Computed values

r²SCAN+rVV10 gives Tl3CeBi2S6 [C2/m] a mean Bader charge (Tl) of 0.60 e, a mean Bader charge (Ce) of 1.86 e, a mean Bader charge (Bi) of 1.36 e and a mean Bader charge (S) of -1.06 e.
r²SCAN+rVV10 gives C6H7CdI2NO [P-1] a bulk modulus of 11 GPa.
DFT (r2SCAN) predicts that Mg2CuAu3 [Cmmm] has a mean interband ε2 from 800 to 2500 nm of 27.
DFT (r2SCAN) predicts that Rb2Ag(BF4)F2 [P1] has a formation energy of -2.73 eV/atom.